Calculated properties

## rhombohedral Ti2NbV3N6 (R3)
PET-OMat-S (machine-learned potential) results
c44: 185.2 GPa
VRH Poisson's ratio: 0.249
longitudinal wave speed cL in a polycrystal: 9.080 km s⁻¹
S-wave velocity of the polycrystalline material: 5.252 km s⁻¹
ΘD (elastic): 816.4 K

## In2Ga2N3As (Pmm2), +2.4% biaxial strain in the (010) plane
r²SCAN-L results
density of states N(E) averaged over approximately EF ± 0.2 eV: 0.103 states/eV per atom